{"formula": "H2S on α-cristobalite SiO2 (101) with 4.9 F per square nanometre", "case": "molecular adsorbate, areal density 0.61 nm⁻²", "xc": "RPA+rSE@PBEsol//r²SCAN+rVV10", "remark": "not checked against measurements", "E_ads (negative for stable adsorption) [eV]": -0.22}